First-principles data

## Mn3Ga4 (space group R-3m)
LDA results
electronic density of states near the Fermi level (within about 0.4 eV): 0.569 states/eV per atom
degree of spin polarisation around EF: -46.38 %
largest atomic spin magnetic moment: 2.698 Bohr magnetons

## Cu2HgGeSSe3 (space group Cm), (010) surface, 4.0 Å film
HSE06 results
ionisation energy: 6.33 eV

## In3AlAs2Sb2 (space group C2), Zn_Al defect, 1-in-5 replacement
GAM results
substitution energy E_sub: -0.22 eV

## RhAl5 (space group I4/mcm), Ag_Rh defect, x_Ag = 12.5%
optB88-vdW results
electronic density of states near the Fermi level (within about 0.4 eV): 0.314 states/eV per atom